Simulation summary

r²SCAN predicts that Ti substituting for Si at the coincidence interface of Si-terminated CoSi2(111) with Ti(0001) (solute coverage 1 atom per 0.86 nm², 7:12 coincidence cell, 10.9° rotation, Ti strained -2.2% and -2.2%) (remark: not checked against measurements; an idealized interface, with no sites tried inside the Ti; the partner has distorted; the fracture surfaces are metastable; the host has moments that may be an artifact; the interface was relaxed in a higher electronic state; the conductor would break within itself first) has a free-surface segregation energy from a substitutional site in bulk CoSi2 (negative if bound) (solute on the CoSi2 fracture surface) of -0.27 eV.

r²SCAN predicts that Mn substituting for Si at the coincidence interface of Si-terminated CoSi2(111) with Ru(0001) (one solute atom per 0.86 nm², matched at 7:13 surface cells, rotated by 5.2°, Ru strained by 2% and 2%) (remark: not checked against measurements; an idealized interface, with no sites tried inside the Ru; the conductor would break within itself first) has a free-surface segregation energy from a substitutional site in bulk CoSi2 (negative if bound) (solute on the CoSi2 fracture surface) of -0.72 eV.